With GGA-PBEsol, we obtain for a 2D sheet of ZrSe2 (zirconium selenide) (in-plane uniaxial ε = +6%, ⊥ shortest lattice translation, other dimensions kept constant) an electron affinity of 5.15 eV.
Calculations on a 2D sheet of HfPtSe2Te2 with rSCAN (remark: doubtful) yield an electron affinity of 4.79 eV.
With RPBE+SOC, we obtain for a sheet of Hf3ZrSe8 an electron affinity of 4.91 eV.
Calculations on a 2D sheet of WS2 (tungsten sulfide) with r²SCAN yield an electron affinity of 4.03 eV.
Calculations on a 2D sheet of SrPbPBr with PBE0@PBE (remark: doubtful) yield an electron affinity of 4.22 eV.
With LAK, we obtain for a 2D sheet of BiSb5Se9 (in-plane uniaxial ε = +2.4%, ⊥ shortest lattice translation) an electron affinity of 4.68 eV.
Calculations on a 2D sheet of PtZrSnSe6 (platinum zirconium tin selenide) with r2SCAN+SOC yield an electron affinity of 5.05 eV.
With HSEsol, we obtain for a 2D sheet of Sn2Ge2SSe3 (in-plane strain: +0.5%, biaxial) (remark: doubtful) an electron affinity of 3.17 eV.
Calculations on a 2D sheet of SnSSe (in-plane uniaxial ε = +1.5%, ⊥ shortest lattice translation, other dimensions kept constant) with GGA-PBE (remark: doubtful) yield an electron affinity of 5.50 eV.
With GGA-PBEsol, we obtain for a 2D sheet of In2GaS3 (indium gallium sulfide) an electron affinity of 4.31 eV.
With rVV10, we obtain for a 2D sheet of CaH4CdO4 an electron affinity of 2.04 eV.
With rSCAN, we obtain for a sheet of Sn2SSe3 (remark: doubtful) an electron affinity of 5.38 eV.
Calculations on a sheet of MoCl3 (+1.2% biaxial strain in its plane) with HSE06@PBE yield an electron affinity of 4.27 eV.
With PW91, we obtain for a 2D sheet of MoW3S2Se6 (in-plane strain: +1.5%, biaxial) (remark: doubtful) an electron affinity of 3.86 eV.
With GGA-PBEsol, we obtain for a 2D sheet of ordered In0.75Ga0.25Se (in-plane strain: +1%, biaxial) an electron affinity of 4.42 eV.
With HSE06@PBE, we obtain for a 2D sheet of Ga3TeSeS an electron affinity of 3.55 eV.
With SCAN, we obtain for a 2D sheet of ScGe2SbS5 (in-plane strain: +1.5%, biaxial) (remark: doubtful) an electron affinity of 5.77 eV.
Calculations on a 2D sheet of BiSbSeTe2 (in-plane uniaxial ε = +3.2%, ⊥ shortest lattice translation, other dimensions kept constant) with HSE06@PBE (remark: doubtful) yield an electron affinity of 4.69 eV.
With GGA-PBE, we obtain for a 2D sheet of ordered WS1.5Se0.5 (in-plane strain: +2%, biaxial) (remark: doubtful) an electron affinity of 4.31 eV.
With GGA-PBEsol, we obtain for a sheet of PbPS3 (+2% biaxial strain in its plane) an electron affinity of 4.58 eV.
With revPBE, we obtain for a 2D sheet of MnCl2 (manganese chloride) (remark: not the ground state) an electron affinity of 4.21 eV.
With GGA-PBEsol, we obtain for a 2D sheet of InScSTe2 (in-plane strain: -2%, biaxial) (remark: doubtful) an electron affinity of 4.60 eV.
With HSE06@PBE, we obtain for a 2D sheet of WSe2 (tungsten selenide) (at the lattice parameters of WS2) an electron affinity of 3.22 eV.
With GGA-PBE, we obtain for a 2D sheet of P (in-plane strain: -1.6%, biaxial) an electron affinity of 4.23 eV.